Simulation summary

compound	system	functional	remark	C_Q(⁶⁷Zn) [MHz]	EFG tensor asymmetry
amorphous InGaZnO4 (cooled at 3 K/ps)	Zn atom (neighbours O at 1.90, 1.98 and 2.04 Å; H at 1.74 Å; nearest metal Ga at 2.85 Å; 1.74 Å from the defect) at an O vacancy holding one H (charge +1; as H on metal; the missing O was bonded to 2 In and 1 Zn; nearest metals Zn at 1.8 Å, In at 2.1 Å, In at 2.1 Å, Ga at 3.3 Å and Zn at 3.5 Å)	r2SCAN	such values missed their lab check; a learned potential made the glass	24.4	0.62